## bare Ru(0001), band of the bend of CH bonded to two C, Pt and Ru (mixed with the C-C stretch of CH bonded to two C, Pt and Ru; the 2nd highest in wavenumber of 8 such; 2 modes per cell) at the reacting site after the step Pt(MeCp)Me3 → C9H15Pt* + H* (Pt(MeCp)Me3 dissociates at a C-H bond of the ring's methyl), 1.0 nm² cell
r2SCAN+rVV10 results
remark: such values missed their lab check in r2SCAN+rVV10; the product may have lower forms
harmonic wavenumber of the lowest mode in the band: 1316 1/cm
maximum harmonic wavenumber among the band's modes: 1321 1/cm

## α-quartz SiO2(10-10) with 7.6 vicinal silanols per nm², band of the Si-O stretch of OH bonded to Si (the lower in wavenumber of 2 such; 5 modes per cell), 1.3 nm² cell
r2SCAN+rVV10 results
remark: such values missed their lab check in r2SCAN+rVV10
harmonic wavenumber of the lowest mode in the band: 897 1/cm
maximum harmonic wavenumber among the band's modes: 919 1/cm